ωB97M-V/SMD//B3LYP-D4 with no outer waters run on [Y(C2H7O7P2)(H2O)6]²⁺ in aqueous solution, square antiprismatic, singlet, ligand bound by 2 phosphoryl O, protonated at alcohol O and phosphoryl O ×3; ligand, in any protonation state: 1-hydroxyethane-1,1-diphosphonate finished: IAO charge on Y = 1.43 e, ligand IAO charge, 1-hydroxyethane-1,1-diphosphonate = -0.39 e, IAO charge per coordinated H2O (avg.) = 0.16 e, maximum hydrogen IAO charge = 0.452 e
ωB97M-V/SMD//B3LYP-D4 with no outer waters run on [Y(C3H2O4)(OH)(H2O)4] species in an aqueous medium, pentagonal bipyramidal, singlet, ligand bound by 2 carboxyl O; ligand, in any protonation state: malonate finished: IAO charge on Y = 1.35 e, intrinsic atomic orbital charge on the malonate ligand = -1.47 e, IAO charge per coordinated H2O (avg.) = 0.16 e, intrinsic atomic orbital (IAO) charge of the hydroxo ligand = -0.52 e, maximum hydrogen IAO charge = 0.433 e